compound	symmetry	case	functional	remark	result
alpha-Al2O3	R-3c	Cl on O's site next to Y on Al's site, charge +1	DFT (r2SCAN)	such values missed their lab check	initial-state O 1s core-level shift ΔEB with respect to the perfect crystal for the atom at 4.0 Å from the defect centre 0.44 eV; initial-state O 1s core-level shift ΔEB with respect to the perfect crystal for the atom at 4.9 Å from the defect centre 0.57 eV; initial-state O 1s core-level shift ΔEB with respect to the perfect crystal for the atom at 5.4 Å from the defect centre 0.50 eV
ordered Hf₀.₅Zr₀.₅O₂	Pc	Sc-Y pair (Sc_{Hf}–Y_{Zr}), polar orthorhombic phase, alternating Hf/Zr (001) layers, charge state 0	DFT (r2SCAN)	such values missed their lab check	O 1s binding energy shift from the defect-free crystal in the initial-state approximation, for one atom 4.0 Å from the defect centre (lower value of 2 site types at this distance) -0.23 eV; initial-state ΔEB(O 1s) w.r.t. perfect crystal (one atom at r = 4.0 Å from defect center, higher-valued of 2 site types at this r) -0.09 eV; initial-state O 1s core-level shift ΔEB with respect to the perfect crystal for the atom at 4.5 Å from the defect centre 0.29 eV; initial-state O 1s core-level shift ΔEB with respect to the perfect crystal for the atom at 4.9 Å from the defect centre 0.32 eV
HfSiO4	I41/amd	F on O's site next to a vacancy of Hf, charge -3	DFT (r2SCAN)	such values missed their lab check	average change in oxygen 1s binding energy from its perfect-crystal value for 2 atoms 3.3 Å from the defect center (initial-state approximation) -0.59 eV; initial-state Si 2p core-level shift ΔEB with respect to the perfect crystal for the atom at 3.4 Å from the defect centre -1.32 eV; O 1s binding energy shift from the defect-free crystal in the initial-state approximation, for one atom 3.4 Å from the defect centre (lower value of 2 site types at this distance) -1.96 eV; oxygen 1s initial-state chemical shift in binding energy, referenced to the perfect lattice and averaged over the 2 atoms in the higher-valued of 2 distinct sets lying 3.4 Å from the centre of the defect -0.45 eV; initial-state O 1s core-level shift ΔEB with respect to the perfect crystal for the atom at 3.5 Å from the defect centre -0.44 eV
monoclinic HfO2	P21/c	C on O's site next to Lu on Hf's site, charge +3, on the O site with 3 Hf at 2.04 to 2.14 Å	DFT (r2SCAN)	such values missed their lab check	initial-state O 1s core-level shift ΔEB with respect to the perfect crystal for the atom at 3.1 Å from the defect centre 3.26 eV; initial-state O 1s core-level shift ΔEB with respect to the perfect crystal for the atom at 3.2 Å from the defect centre 3.16 eV; initial-state O 1s core-level shift ΔEB with respect to the perfect crystal for the atom at 3.9 Å from the defect centre 0.25 eV; initial-state O 1s core-level shift ΔEB with respect to the perfect crystal for the atom at 4.0 Å from the defect centre 0.50 eV; initial-state O 1s core-level shift ΔEB with respect to the perfect crystal for the atom at 4.2 Å from the defect centre 0.81 eV; initial-state O 1s core-level shift ΔEB with respect to the perfect crystal for the atom at 5.7 Å from the defect centre 0.79 eV
MgO	Fm-3m	B on Mg's site next to Ga on Mg's site, charge +2	DFT (r2SCAN)	such values missed their lab check	average change in oxygen 1s binding energy from its perfect-crystal value for 2 atoms 3.7 Å from the defect center (initial-state approximation) 0.96 eV; initial-state O 1s core-level shift ΔEB with respect to the perfect crystal for the atom at 4.4 Å from the defect centre 0.79 eV
A-type lanthanum sesquioxide	-	vacancy-H pair (V_{O}–Hᵢ), charge state +1, at the O site with 6 La neighbors at 2.73 Å	DFT (r2SCAN)	such values missed their lab check; the H fills the vacancy	average change in oxygen 1s binding energy from its perfect-crystal value for 6 atoms 3.1 Å from the defect center (initial-state approximation) 0.17 eV; average change in oxygen 1s binding energy from its perfect-crystal value for 3 atoms 3.9 Å from the defect center (initial-state approximation) 0.12 eV; average change in oxygen 1s binding energy from its perfect-crystal value for 6 atoms 5.1 Å from the defect center (initial-state approximation) 0.18 eV
rhombohedral perovskite lanthanum aluminium oxide	-	N-Sr pair (N_{O}–Sr_{La}), charge state +2	DFT (r2SCAN)	such values missed their lab check	O 1s BE shift vs. defect-free bulk in the initial-state approximation (single atom 3.3 Å from the defect centre, 2nd highest in value of 3 environments at this distance) 0.44 eV; initial-state O 1s BE shift vs. pristine bulk (one atom at 3.3 Å from the defect center, highest-valued of 3 distinct environments there) 0.71 eV; initial-state O 1s core-level shift ΔEB with respect to the perfect crystal for the atom at 3.5 Å from the defect centre 0.47 eV; initial-state O 1s core-level shift ΔEB with respect to the perfect crystal for the atom at 3.6 Å from the defect centre 0.01 eV; initial-state O 1s core-level shift ΔEB with respect to the perfect crystal for the atom at 3.7 Å from the defect centre 0.06 eV; initial-state O 1s core-level shift ΔEB with respect to the perfect crystal for the atom at 3.8 Å from the defect centre 0.64 eV
baddeleyite (zirconium(IV) oxide)	-	Ca-Cl pair (Ca_{Zr}–Cl_{O}), O site (3 × Zr, 2.05–2.16 Å), q = -1	DFT (r2SCAN)	such values missed their lab check	initial-state O 1s core-level shift ΔEB with respect to the perfect crystal for the atom at 3.7 Å from the defect centre 0.04 eV; O 1s binding energy shift from the defect-free crystal in the initial-state approximation, for one atom 3.9 Å from the defect centre (lower value of 2 site types at this distance) -0.28 eV; initial-state ΔEB(O 1s) w.r.t. perfect crystal (one atom at r = 3.9 Å from defect center, higher-valued of 2 site types at this r) -0.10 eV